First-principles data

formula  symmetry  system  method  remark  E_form [eV/atom]  observed
Ti4VN4  No. 87  -  DFT (r2SCAN)  -  -1.7  -
Hf4Ir3RhCo4Ga4  P-43m  -  PET-OMat-S (machine-learned potential)  -  -0.6  -
Hf2PSe  No. 160  -  DFT (r2SCAN)  -  -1.3  -
Sr3Ni  No. 182  -  SevenNet-l3i5 (machine-learned potential)  -  0.0  -
scandium oxychloride (ScOCl)  No. 59  -  r2SCAN+D3(BJ)  -  -3.3  formation enthalpy -957.3 kJ/mol (298 K)
Zr2Pt2SiGe  No. 31  -  PET-OMat-S (machine-learned potential)  -  -1.1  -
La3RhAu  No. 63  -  DFT (r2SCAN)  -  -0.7  -
BaSrGeO4  No. 11  -  DFT (PBEsol)  -  -2.5  -
Au8Ag3  No. 12  -  PET-OMat-S (machine-learned potential)  -  -0.1  -
RhCu4Al5  P4/m  -  DFT (PBEsol)  -  -0.4  -
SrH2F4  Fddd  -  DFT (PBEsol)  -  -2.7  -
YMoW3Cu3O12  No. 148  -  hybrid DFT (HSE06)  -  -1.7  -
In2AlGa2As4Sb  No. 8  -  PET-OMat-S+D3(BJ) (machine-learned potential)  -  -0.2  -
Eu2Se3S  No. 44  -  PET-OMat-S (machine-learned potential)  -  -1.3  -
SnSSe  No. 26  -  DFT-LDA  -  -0.4  -
IrRhZnGa  No. 216  -  SOGGA  doubtful: it includes the strain energy of another functional's geometry  -0.5  -
Nb3WCN3  P3m1  -  DFT (r2SCAN)  -  -1.0  -
Rb2AgBiCl6  I4/m  -  DFT (r2SCAN)  -  -1.5  -
TaW2Mo  No. 71  -  r2SCAN+SOC  -  -0.1  -
AuAg2SiSe4  No. 121  -  r2SCAN+SOC  doubtful: it includes the strain energy of another functional's geometry  -0.2  -
VNi2Al  P4/mmm  -  PET-OMat-S (machine-learned potential)  -  -0.4  -
Mg4Ag6InHg  No. 10  -  PET-MAD-S 1.6 (machine-learned potential)  -  -0.2  -
In3AlP2SbAs  Cm  -  DFT (PBEsol)  -  -0.2  -
Cd3Hg2STe4  No. 160  -  PET-OMat-S (machine-learned potential)  -  -0.3  -
Ta3Co8Sn  No. 160  -  PET-OMat-S (machine-learned potential)  -  -0.2  -
Al6S2OSe6  No. 44  -  hybrid DFT (HSE06)  -  -1.2  -
La5AsP3Sb  No. 8  -  DFT (r2SCAN)  doubtful: it includes the strain energy of another functional's geometry  -1.7  -
Sc2Pd3Sn2  R3m  -  DFT (r2SCAN)  -  -0.9  -
InGa4Te7  Pmn21  -  DFT-LDA  -  -0.2  -
Zr3TiSe8  No. 166  two-dimensional structure, number of layers: 1  r2SCAN+D3(BJ)  -  -1.4  -
BaZn2Ga5  Immm  -  WC  doubtful: it includes the strain energy of another functional's geometry  -0.3  -
Sn2GeSiO8  No. 44  -  hybrid DFT (HSE06)  -  -1.9  -